Simulation summary

an SnS-type monolayer of SnSiTe2 (Si and Te above, Sn and Te below), relaxed from a polar start; HSE06 on r²SCAN+rVV10 geometries (remark: not checked against measurements; another form is lower than the polar one); in-plane 2D polarization 384 pC/m; electrostatic potential step (vacuum above minus below) -0.567 V; effective charge of a metal atom over its polar displacement 5.8 e